Calculated properties

o-hafnium oxide [Pca21], C at the O position, on the O site with 4 Hf neighbours at a mean 2.18 Å, net spin 1 μB at charge -1 and 0 μB at charge -2 / r2SCAN + one-dimensional multiphonon theory with HSE06 coupling (remark: such values missed their lab check badly, and real capture can be far faster) / direct multiphonon capture cross-section at 300 K (electron capture at charge -1) 2.9e-23 cm²
α-cristobalite SiO2(101) with 4.9 single silanols per nm², etch step (*O)3Zr(OH) + HCl(g) → (*O)3ZrCl + H2O(g) (HCl replacing OH; Zr in place of the reacting Si atom), 1.63 nm² cell / RPBE//r2SCAN+rVV10 (remark: not checked against measurements) / adsorption energy before reaction (negative if bound) -0.21 eV